Computed values

H2AsPZrO6 (P3); r2SCAN meta-GGA (remark: doubtful: it includes the strain energy of another functional's geometry); mixing enthalpy with respect to P$\bar{3}$ H$_{2}$P$_{2}$ZrO$_{6}$ and P$\bar{3}$ H$_{2}$As$_{2}$ZrO$_{6}$: 3.305 meV/atom